Calculated properties

| formula | symmetry | case | method | remark | segregation energy per Zn atom from the bulk to the relaxed fracture surface (negative for an embrittler) [eV] | relative change in relaxed cleavage energy compared with the pristine crystal [%] |
|---|---|---|---|---|---|---|
| Ir | Fm-3m | decohesion at a (111) layer of zinc atoms substituting for iridium, 3.91 Zn per nm² or 1 per 4 primitive cells of the plane, neutral cell, cut between atomic planes 2.22 Å apart | r2SCAN | this method missed its lab check | -0.26 | -3.2 |